Computed values

According to r2SCAN meta-GGA, Ru3BeGaSi in P3m1 has a bulk modulus of 245 GPa. According to r2SCAN meta-GGA, the (10-10) surface of InGa3Sb3As in P63mc has a surface formation energy of 0.4 J/m^2.